ErTb3K4S8 (R-3m, no. 166) by r2SCAN+rVV10 → electron mass (in the ab plane) 0.53 m_e, electron mass (along c) 0.75 m_e
C14H8Br2O2 (P2_12_12, no. 18) by r2SCAN+rVV10 → electron mass (along a) 4.3 m_e, electron mass (along c) 5.8 m_e
PuRhAcO6 (P312, no. 149) by r²SCAN → electron mass (in the ab plane) 11 m_e
SmLaK2S4 (P2/m, no. 10) by r2SCAN+rVV10 → electron mass (at 13° from a) 0.58 m_e, electron mass (along b) 0.64 m_e, electron mass (at 13° from the normal to the ab plane) 0.79 m_e